Computed values

* KLiO (space group P6_3/mmc): B3LYP calculated least direct gap 4.45 eV, density 2.45 g/cm³
* PbBiInS3 (space group P3m1): r2SCAN+rVV10 formation energy -0.49 eV/atom
* Li2Si6O13 (space group C2): r2SCAN+rVV10 formation energy -2.93 eV/atom
* Lu(NH3)I3 (space group Pm): HSE06 calculated least direct gap 3.16 eV
* LuScNi2B8 (space group Amm2): PBEsol net magnetic moment 0.00 μB/atom
* LiBi(CO3)2 (space group P2_1/m): r²SCAN density 4.96 g/cm³, energy above competing phases 42 meV/atom, cohesive energy 5.18 eV/atom
* Rb2CdF4 (space group I4/mmm), gap: HSE06, wavelength: 589, thickness: 500: an independent-particle absorption spectrum (r2SCAN+rVV10, shifted to HSE06's gap) calculated height of the onset of absorption above the band gap 1.27 eV, spread of the onset of absorption between polarisations 0.16 eV, absorption coefficient at 589 nm 0.00 per μm, limiting solar efficiency of a film 500 nm thick 0.0 %, refractive index at 589 nm 1.48, birefringence at 589 nm 0.004
* CaLa2B10O19 (space group C2): HSE06 calculated least direct gap 7.63 eV; vs expt.: band gap 8.3 eV
* NaCaGaAs2 (space group Cmc2_1): HSE06 volume 22.7 Å³/atom
* MgMoN2 (space group P6_3/mmc), temperature: 300: Boltzmann equation in PET-MAD, on a structure that the potential relaxed and DFT didn't mean lattice thermal conductivity at 300 K by the Boltzmann equation in a learned potential 45.28 W/(m K), lattice thermal conductivity in its best direction at 300 K by the Boltzmann equation in a learned potential 54.97 W/(m K), lattice thermal conductivity in its worst direction at 300 K by the Boltzmann equation in a learned potential 25.9 W/(m K), ratio of the best direction's lattice thermal conductivity to the worst's at 300 K by the Boltzmann equation in a learned potential 2.12, mean lattice thermal conductivity with one isotope of each element at 300 K by the Boltzmann equation in a learned potential 55.84 W/(m K), mean width of the phonons, as a share of their frequency, at 300 K by the Boltzmann equation in a learned potential 0.4 %
* CuAlSn2P4 (space group I-42m): an optimally tuned hybrid (PBE-based, with a spin-orbit correction) calculated excess of the least direct gap over the band gap, by the optimally tuned hybrid 0.14 eV
* Ca3BeTiN4 (space group Pnna), gap: HSE06, wavelength: 589, thickness: 500: PBEsol calculated Kane energy of the transition across the least direct gap 0.00 eV
* Cu2ZnO2 (space group C222): r²SCAN mean electron effective mass 0.71 m_e
* TiAl3-type Pd3Tl (space group I4/mmm): linear response in PBEsol electron-phonon coupling λ 0.12
* CaMn2As2 (space group P6_3/mmc): r²SCAN volume 21.6 Å³/atom
* K3(N3)2Cl (space group P4/mmm): HSE06 calculated least direct gap 5.19 eV
* Au3Cd (space group I4/mmm): r²SCAN formation energy -0.15 eV/atom
* Zn2NbOCl6 (space group C2/m): r2SCAN+rVV10 volume 22.3 Å³/atom
* AgScS2 (space group Pnma): r²SCAN formation energy -1.41 eV/atom
* K2Na(SCN)3 (space group R3): r²SCAN volume 22.3 Å³/atom
* CaPdSi3 (space group I4mm): isotropic Eliashberg theory in r2SCAN superconducting temperature by isotropic Eliashberg theory in r2SCAN 3.6 K
* Ba2ScSbO6 (space group Fm-3m): r2SCAN+rVV10 (remark: without LO-TO splitting) highest zone-center phonon frequency 758 cm-1
* TlBiSe2 (space group R-3m): r2SCAN+rVV10 calculated band gap 0.34 eV
* TlInCl2 (space group Pmma): HSE06 calculated band gap 1.59 eV